Calculated properties

At the r²SCAN level, SnNi6Fe (P-6m2) shows a formation energy from the elements of -0.06 eV atom⁻¹.
At the r2SCAN+rVV10 level, C7H5Cl2NS (P21/c) shows a formation energy from the elements of -0.04 eV atom⁻¹.
At the r²SCAN level, CaGeB2O6 (R-3) shows a formation energy from the elements of -2.60 eV atom⁻¹.
At the r²SCAN level, PbZrV2O8 (P-3m1) shows a formation energy from the elements of -2.65 eV atom⁻¹.
According to r²SCAN, Cs4PtS (P4/mmm) has a formation energy from the elements of -0.67 eV atom⁻¹.
At the r²SCAN level, YbCO3 (Pmmn) shows a formation energy from the elements of -2.21 eV atom⁻¹.
According to r2SCAN+rVV10, RbGeCl5 (Imm2) has a formation energy from the elements of -1.39 eV atom⁻¹.
According to r²SCAN, Zn3Au4 (I4/mmm) has a formation energy from the elements of -0.17 eV atom⁻¹.
According to r2SCAN+rVV10, ZrP2Se6 (P42/m) has a formation energy from the elements of -0.58 eV atom⁻¹.
At the r²SCAN level, ScAgCaSe3 (P21/m) shows a formation energy from the elements of -1.58 eV atom⁻¹.
At the r2SCAN+U level, VMgO2 (R-3m) shows a formation energy from the elements of -2.59 eV atom⁻¹.
According to r2SCAN+rVV10, Pu2LaRb3Se6 (C2/m) has a formation energy from the elements of -1.91 eV atom⁻¹.